Calculations on La₄CoC₃ (lanthanum cobalt carbide) (Pm3̄m) with r2SCAN yield a magnetic moment of 0.37 μB per atom.